Computed values

When K2NaSbF6 [Fm-3m] is calculated with r2SCAN, the crystal density is 3.30 g/cm³, the formation energy with respect to competing phases is 102 meV per atom and the E_coh per atom is 3.81 eV/atom. When IrSbSe [Pca21] is calculated with r²SCAN+rVV10, the crystal density is 10.91 g/cm³, the formation energy with respect to competing phases is -131 meV per atom and the E_coh per atom is 4.92 eV/atom. When IrSbSe (pyrite type, P213) is measured, the density is 11.04 g/cm³ (298 K, ordered, X-ray density). We ran PBE on Ti3Fe9Si4 [Pm-3m] and found that its crystal density is 6.94 g/cm³, its formation energy with respect to competing phases is 17 meV per atom, its E_coh per atom is 5.47 eV/atom and its electronic density of states at the Fermi level N(EF) is 0.24 per eV per atom. When Gd₅Sn₃ [P6₃/mcm] is calculated with r2SCAN, the crystal density is 7.98 g/cm³, the formation energy with respect to competing phases is 20 meV per atom, the E_coh per atom is 4.56 eV/atom and the electronic density of states at the Fermi level N(EF) is 0.29 per eV per atom. When Li2AgGeO4 [P4/nmm] is calculated with r2SCAN, the crystal density is 4.39 g/cm³, the formation energy with respect to competing phases is 158 meV per atom, the E_coh per atom is 4.14 eV/atom and the electronic density of states at the Fermi level N(EF) is 0.05 per eV per atom. When Lu₂Se₃ [Pnma] is calculated with r²SCAN+rVV10, the crystal density is 8.49 g/cm³, the formation energy with respect to competing phases is 59 meV per atom and the E_coh per atom is 5.49 eV/atom. When BiI₃ [P3̄1m] is calculated with r²SCAN+rVV10, the crystal density is 5.69 g/cm³ and the E_coh per atom is 2.24 eV/atom. When BiI3 (R-3) is measured, the cohesive energy is 1.62 eV per atom (heats of formation). When BiI3 (hexagonal, R-3) is measured, the density is 5.778 g/cm³ (288 K). We ran PBE on LiCaBi [Pnma] and found that its crystal density is 5.37 g/cm³, its formation energy with respect to competing phases is -99 meV per atom and its E_coh per atom is 2.84 eV/atom.